r2SCAN gives BeHgGe2As4 in I-4, No. 82 an energy of formation of -0.09 eV/atom.
r2SCAN predicts that MgGaON in Pca2_1, No. 29 has an energy of formation of -1.68 eV/atom.
r2SCANh gives CsNbS5 in P2_1/c, No. 14 an energy of formation of -1.00 eV/atom.
PBEsol gives Y3Cu3Sb4 in I-43d, No. 220 an energy of formation of -0.79 eV/atom.
r2SCAN gives CuGaTeSe in I212121 an energy of formation of -0.44 eV/atom.
r2SCAN predicts that Pr3Pd7As4 in C2/m, No. 12 has an energy of formation of -0.97 eV/atom.
r2SCAN gives La2Ni3Ge in R-3m, No. 166 an energy of formation of -0.38 eV/atom.
r2SCAN predicts that ZrCuSn2 in P4/nmm, No. 129 has an energy of formation of -0.33 eV/atom.